Calculated properties

HCOO(ads) → HCO(ads) + O(ads) on the Ru(0001) surface by RPBE//rev-vdW-DF2 => activation energy (E_a) relative to the adsorbed reactant state 1.13 eV
CHOH(ads) → HCO(ads) + H(ads) on the Mo(321) surface by RPBE//rev-vdW-DF2 => activation energy (E_a) relative to the adsorbed reactant state 0.50 eV
reaction IrO(Cp)* → IrO* + (Cp)* on Ir(111) by r2SCAN+rVV10//rev-vdW-DF2 (remark: the same calculation in rev-vdW-DF2 missed its lab check) => activation energy (E_a) relative to the adsorbed reactant state 0.51 eV
surface reaction CN(ads) → C(ads) + N(ads) on Rh(111) with 6.0 preadsorbed N atoms per nm², surface cell area 1.01 nm² by r2SCAN+rVV10//rev-vdW-DF2 (remark: the same calculation in rev-vdW-DF2 missed its lab check on clean surfaces' barriers; the layer has a lower arrangement that the search missed; the slab's lower magnetic state isn't used) => activation energy (E_a) relative to the adsorbed reactant state 2.36 eV, change in apparent activation energy relative to the clean surface, both measured from the gas phase 1.46 eV
the reaction Ti(NH3)Cl* → Ti(NH3)* + Cl* on N/Ti-terminated TiN(100) by optB88-vdW//rev-vdW-DF2 (remark: the same calculation in rev-vdW-DF2 missed its lab check; the top lies below the separated reactants or products) => activation energy (E_a) relative to the adsorbed reactant state 0.83 eV
the reaction CH3N* → CH3* + N* on Al/Ni-terminated NiAl(110) by optB88-vdW//rev-vdW-DF2 (remark: the same calculation in rev-vdW-DF2 missed its lab check) => activation energy (E_a) relative to the adsorbed reactant state 1.98 eV
the reaction MoF* → Mo* + F* on Mo/Si-terminated tetragonal MoSi2(110) by rev-vdW-DF2 (remark: this method missed its lab check) => activation energy (E_a) relative to the adsorbed reactant state 0.97 eV
reaction Co(iPr-dad)2* → Co(CH3CH(CH3)NCHCNCH(CH3)CH3)(iPr-dad)* + H* on Si-terminated CoSi2(111), iPr-dad: 1,4-diisopropyl-1,4-diazabutadiene by r2SCAN+rVV10//rev-vdW-DF2 (remark: the same calculation in rev-vdW-DF2 missed its lab check) => activation energy (E_a) relative to the adsorbed reactant state 0.85 eV, energy of the activated complex relative to the reactant in the gas phase -0.59 eV
dissociation of adsorbed SiClN(CH₃)₂ into adsorbed SiN(CH₃)₂ and an adsorbed Cl atom on Si-terminated PtSi(011) (axes b < a < c) by RPBE//rev-vdW-DF2 => activation energy (E_a) relative to the adsorbed reactant state 0.65 eV
AlBrI₃(ads) → AlI₃(ads) + Br(ads) on Al-terminated Al₃Ti(110) by optB88-vdW//rev-vdW-DF2 (remark: the same calculation in rev-vdW-DF2 missed its lab check) => activation energy (E_a) relative to the adsorbed reactant state 0.91 eV
H transfer from adsorbed SiH₂F to the Si/Ti-terminated C54-TiSi₂(131) surface (unit cell with a < b < c) to give SiHF* and H* by r2SCAN+rVV10//rev-vdW-DF2 (remark: the same calculation in rev-vdW-DF2 missed its lab check) => activation energy (E_a) relative to the adsorbed reactant state 0.59 eV
surface reaction SiClF* → SiCl* + F* on the Si-terminated MnP-type RhSi(011) surface (axes b < a < c) by RPBE//rev-vdW-DF2 => activation energy (E_a) relative to the adsorbed reactant state 0.45 eV